Compound	Space group	Theory	Result
Ba8CoFe3S16	Pm	r2SCAN+rVV10	density 4.31 g cm⁻³; formation energy with respect to competing phases 49 meV/atom; cohesive energy 4.70 eV/atom; N(EF) 0.19 per eV per atom
Cd3(SH)S2Cl	P21/m	r2SCAN+rVV10	density 4.18 g cm⁻³; formation energy with respect to competing phases 38 meV/atom; cohesive energy 2.86 eV/atom